First-principles data

* Mo diffusion along the fcc Rh Σ3[1-10](112) STGB: RPBE (remark: the same calculation in r2SCAN missed its lab check) energy difference between substitutional Mo and the most stable state of Mo there 0.00 eV, substitutional molybdenum–rhodium vacancy pair energy relative to the most stable molybdenum state there 1.36 eV, relative energy of the Mo interstitial or interstitialcy, referenced to the most stable Mo state there 2.42 eV
* bulk solid phase of CuBr in F-43m, etch reaction CuBr(s) + 2 PMe3(g) → CuBr(PMe3)2(g): RPBE//r2SCAN+rVV10 (remark: only r2SCAN+rVV10 has a lab check's verdict) ΔE_rxn per atom removed (overall reaction) -1.18 eV
* the gas-phase reaction Hf(CH3O)3Cp + Si(OH)(NH2)3 → Hf(OSi(NH2)3)(CH3O)3 + CpH, second reactant: a molecular model of a silanol on nitride; surface modeled: silicon nitride: ωB97X-D3(BJ) (remark: the new group bends back onto the metal, which a surface may not allow) ΔS_rxn at 298 K and 1 bar -9.9 J/(mol K)
* the aqueous cleavage of the Si-O bond of Si(NH2)3-OSiH3 (a cluster model of silicon oxynitride) by H2PO4⁻, 3 further explicit waters, etchant at 1 mol/L, associative path: ωB97M-V/SMD//B3LYP-D4 (remark: this method missed its lab check; probably overstates the barrier, as another protonated group would leave first) ΔG‡(25 °C, largest rise from reactants or any earlier minimum) 98.4 kJ/mol, log10 of the reaction rate per bond in 1/s from the Eyring equation at 25 °C with 1 M etchant -4.4
* AlN(10-10) with OH and H coadsorbed one per site on all first-layer Al and N atoms respectively, band of the antisymmetric C-H stretch of CH3 bonded to N (the lower in wavenumber of 2 such; 5 modes per cell) at the reacting site after the step O-H* + Hf(NMe2)4 → O-Hf(NMe2)3* + HNMe2, cell area 0.9 nm²: r2SCAN+rVV10 (remark: not checked against measurements; noisy force constants; the product may have lower forms) IR intensity per cell with the field normal to the surface 67 km/mol
* loss of one O atom from adsorbed RuOF4 to the Ru(0001) surface, leaving RuF4* and O*, at a silicon precoverage of 11.8 atoms per nm², surface cell area 1.02 nm²: harmonic transition-state theory on rev-vdW-DF2 (remark: this method missed its lab check on clean surfaces' barriers; the surface itself rearranges; an adsorbed state may be short-lived; it may split as it lands; the layer has a lower arrangement that the search missed; no saddle was found on the path; may be too fast, as any rise to the separated fragments isn't counted; further bonds break past the saddle) 200 °C forward rate constant, log10(k/s⁻¹) 13.0, 300 °C forward rate constant, log10(k/s⁻¹) 13.1, 400 °C forward rate constant, log10(k/s⁻¹) 13.1
* GaN(10-10), with one F on each top Ga and one H on each top N, etch step *Ga + *NH + HF(g) + NH3(g) → *Ga-F + *NH-H + NH3(g) (HF splitting its H-F bond over Ga and NH, with NH3 as the proton's relay), 0.99 nm² cell: r2SCAN+rVV10 (remark: the saddle covers only a later part of the step; so low a frequency is only rough) lower bound on the imaginary frequency of the transition state 150 cm⁻¹
* H_O-doped rutile-type GeO2 (P42/mnm) at 2.08% O-site occupancy (1.5×10^21 cm^-3), periodically repeated neutral dopants, lattice constants fixed at the undoped r2SCAN values, no SOC: HSE06 on r2SCAN geometries (remark: not checked against measurements; the mass is rough, as the band is strongly mixed) doped-to-undoped band velocity ratio at the Fermi surface, corrected for supercell band folding 0.64